DFT results

Formula  System  Theory  Remark  Electron affinity (EA) [eV]
SnSe2  freestanding sheet, isotropic in-plane strain of +0.5%  PBEsol+D3(BJ)  -  5.39
PbSe  sheet  optB88-vdW  -  3.31
Al2SeS  freestanding sheet, isotropic in-plane strain of +2%  optB88-vdW  -  4.03
GaIn3Se3S  freestanding sheet, isotropic in-plane strain of -0.75%  PBE  -  4.20
WMoTe4  sheet  PBEsol  -  3.66
GeSb2Te4  sheet  PW91  doubtful  4.12
BiSbSeTe2  sheet  r²SCAN+D3(BJ)  doubtful  4.26
GaInSSe  freestanding sheet, isotropic in-plane strain of -0.5%  PBEsol  doubtful  4.39
GaTe  sheet  PBEsol  -  3.83
AsSbSeTe2  freestanding sheet  PBE  -  4.28
MoWO6  freestanding sheet, uniaxial strain of -2% in the sheet plane, transverse to the shortest primitive vector  HSE06@PBE  doubtful  7.40
Sb2Se2Te  freestanding sheet, isotropic in-plane strain of +1.5%  LAK  doubtful  5.02
SnTe  freestanding sheet  HSE06@PBE  -  3.12
TiSn2S3Se3  sheet, +1% uniaxial strain along a shortest lattice vector  HSE06  doubtful  5.76
Zr4SSe7  freestanding sheet  r2SCAN  -  5.18
WSeTe  freestanding sheet, isotropic in-plane strain of -2.4%  WC  -  3.33